At the DFT-HSE06 level, polar orthorhombic (Pca21) ZrO2 with Ca on 6.25% of the cation sites and Nb on 12.5% of the cation sites (stress-free, one quasi-random Zr26Nb4Ca2O64 cell, single domain, axis 1 the long one and 3 along the polarization as counted from fluorite) (remark: not checked against measurements) shows a C44 of 80 GPa, a C55 of 66 GPa and a C66 of 104 GPa.

At the r²SCAN+rVV10 level, polar orthorhombic Hf0.5Zr0.5O2 (space group 29) with cation-site Mg at 6.25% and compensating O vacancies on 3.12% of the O sublattice ((111) film at -2% biaxial strain, one quasi-random Hf15Zr15Mg2O62 cell, single domain, axis 1 the long one and 3 along the polarization as counted from fluorite) (remark: not checked against measurements) shows a C44 of 78 GPa, a C55 of 83 GPa and a C66 of 101 GPa.

At the r²SCAN+rVV10 level, polar orthorhombic (Pca21) HfO2 with Al on 3.12% of the cation sites and H on 1.56% of the anion sites (stress-free, one quasi-random Hf31AlO63H cell, single domain, axis 1 the long one and 3 along the polarization as counted from fluorite) (remark: not checked against measurements) shows a C44 of 98 GPa, a C55 of 94 GPa and a C66 of 137 GPa.

According to DFT (LDA), polar orthorhombic ZrO2 (space group 29) with cation-site Sc at 12.5% and compensating O vacancies on 3.12% of the O sublattice ((111) film at 0% biaxial strain, one quasi-random Zr28Sc4O62 cell, single domain, axis 1 the long one and 3 along the polarization as counted from fluorite) (remark: not checked against measurements; the polar phase is strongly distorted) has a C44 of 60 GPa, a C55 of 51 GPa and a C66 of 83 GPa.

According to DFT-PBEsol, polar orthorhombic Hf0.25Zr0.75O2 (space group 29) with cation-site La at 12.5% and compensating O vacancies on 3.12% of the O sublattice (stress-free, one quasi-random Zr21Hf7La4O62 cell, single domain, axis 1 the long one and 3 along the polarization as counted from fluorite) (remark: not checked against measurements; the polar phase is strongly distorted) has a C44 of 64 GPa, a C55 of 57 GPa and a C66 of 74 GPa.

At the DFT-PBEsol level, polar orthorhombic (Pca21) Hf0.75Zr0.25O2 with Y on 12.5% of the cation sites and compensating vacancies on 3.12% of the O sites (stress-free, one quasi-random Hf21Zr7Y4O62 cell, single domain, axis 1 the long one and 3 along the polarization as counted from fluorite) (remark: not checked against measurements) shows a C44 of 72 GPa, a C55 of 58 GPa and a C66 of 97 GPa.

At the DFT-HSE06 level, orthorhombic Pca2₁ ZrO2 with Ce on 12.5% of cation sites, the dopants ordered in consecutive neighbouring cation planes perpendicular to the polar phase's a axis (stress-free, Zr28Ce4O64 cell, single domain, axis 1 the long one and 3 along the polarization as counted from fluorite) (remark: not checked against measurements) shows a C44 of 85 GPa, a C55 of 74 GPa and a C66 of 108 GPa.

According to DFT-HSE06, polar orthorhombic (Pca21) HfO2 with Y on 3.12% of the cation sites and V on 3.12% of the cation sites (stress-free, one quasi-random Hf30YVO64 cell, single domain, axis 1 the long one and 3 along the polarization as counted from fluorite) (remark: not checked against measurements) has a C44 of 89 GPa, a C55 of 70 GPa and a C66 of 116 GPa.